At the DFT-HSE06 level, orthorhombic CuGaGe$_{2}$Te$_{6}$ (space group No. 21) shows a formation energy per atom of -0.19 eV atom⁻¹.

According to perturbation theory (r2SCAN), hexagonal ZrAt$_{2}$ (space group No. 194) (temperature: 600, bands: hse06, carriers: electrons, doping: 19) has an optical dielectric constant (AMSET input) of 12.5.